| crystal | space group | case | theory | remark | specific surface energy [J/m2] |
|---|---|---|---|---|---|
| YTaRu₂ intermetallic | Fm3̄m | (331) surface | r²SCAN | - | 2.14 |
| CaPtAl₃ intermetallic | I4mm | (112) surface | r²SCAN | - | 1.13 |
| GeMoO₄ (111̄) | C2/m | - | r²SCAN | - | 1.22 |
| Ta₂GaC MAX phase (0001) | P6₃/mmc | - | r²SCAN | - | 2.47 |
| Tb₂Ni₂Zn intermetallic | Immm | (001) surface, treated as non-magnetic | r²SCAN | - | 1.26 |
| CaCuIn₂ intermetallic | Cmcm | (170) surface | r²SCAN | - | 0.78 |
| In₃₂P₃₁N (221) | P4̄3m | - | r²SCAN+rVV10 | may be polar | 1.12 |
| Cu₂CdGeTeS₃ (001) | Cm | - | r²SCAN+rVV10 | - | 0.47 |
| Ir₃Se₈ (iridium selenide) | R3̄ | (32̄1̄2) surface | r²SCAN+rVV10 | - | 0.99 |
| Cu₃Mo₂O₉ (copper molybdenum oxide) | P1̄ | (121) surface | r²SCAN | - | 0.44 |
| Na₂MgBr₄ (sodium magnesium bromide) | Pbam | (021) surface | r²SCAN+rVV10 | - | 0.35 |
| Tb₂FeCo₃ intermetallic | R3̄m | (101̄1) surface | r²SCAN | - | 1.47 |
| Al₄SnO₇ (aluminum tin oxide) | Pmn2₁ | (100) surface | r²SCAN | - | 1.05 |
| apatite-type barium chlorophosphate (101̄1) | - | - | r²SCAN | - | 0.64 |
| Ni₁₃Zn₃ intermetallic | I4/mmm | (101) surface | r²SCAN | - | 2.10 |
| Hf₂TiSi₂ (hafnium titanium silicide) | P4/mbm | (310) surface | GGA-PBEsol | - | 2.37 |